{"compound": "CNH on η2-CuAl(001) with mixed Al/Cu termination (cell axes ordered b < c < a)", "method": "rev-vdW-DF2", "remark": "this method missed its lab check", "energy of formation from CH4(g), NH3(g) and H2(g) [eV]": 2.25}
{"compound": "SiH2Cl/RhSi(011) (MnP-type, b < a < c setting, Si-terminated) with 12.6 Si/nm² preadsorbed", "system": "simulation cell of 1.58 nm² in the surface plane", "method": "RPBE//rev-vdW-DF2", "remark": "the same calculation in rev-vdW-DF2 missed its lab check on clean surfaces; the search may have missed a lower arrangement of the layer", "energy of formation from SiH4(g), HCl(g) and H2(g) [eV]": -0.95}